1. 4H-SiC slab with SiO2-covered polar surfaces, interstitial H (charge +1; 4.5 Å into the 4H-SiC from the interface at the Si face (0001) of 4H-SiC; nearest its centre are H at 0.0 Å, C at 1.1 Å and Si at 1.7 Å) in a stack: PBEsol on HSE06 geometries (remark: atoms' shifts narrowly missed their lab check; one small model of the interface) initial-state C 1s binding-energy shift caused by the defect (one atom 1.1 Å from the defect's centre) 1.07 eV, initial-state Si 2p binding-energy shift caused by the defect (one atom 1.7 Å from the defect's centre) 1.10 eV, initial-state Si 2p binding-energy shift caused by the defect (one atom 2.1 Å from the defect's centre) 0.48 eV, initial-state C 1s binding-energy shift caused by the defect (one atom 2.3 Å from the defect's centre) 0.72 eV, initial-state Si 2p binding-energy shift caused by the defect (one atom 2.4 Å from the defect's centre) 0.38 eV, initial-state C 1s binding-energy shift caused by the defect (one atom 2.6 Å from the defect's centre, the lower in value of 2 sorts there) 0.46 eV